Simulation summary

We ran GGA-PBEsol on the band of the antisymmetric C-H stretch of CH3 bonded to N (the lower in wavenumber of 2 such; one mode per cell) at the reacting site after the step Hf(NEtMe)4 → Hf(NEtMe)3* + NEtMe* on clean p(2×2)-reconstructed Si(100) surface with asymmetric dimers (in-plane cell area of 1.2 nm²) (remark: the product may have lower forms) and found that its mean length of the stretching bonds is 1.112 Å. When the band of the Si-O stretch of OH bonded to Si (mixed with the bend of OH bonded to Si; motion of the slab's own bonds; 4 modes per cell) at the reacting site before the step O-H* + HfCp(NMe2)3 → O-Hf(C5H5)(NMe2)2* + HNMe2 on low-cristobalite SiO2(101) (single-silanol coverage: 4.9 nm⁻²) (in-plane cell area of 1.6 nm²) is calculated with rev-vdW-DF2, the mean length of the stretching bonds is 1.645 Å.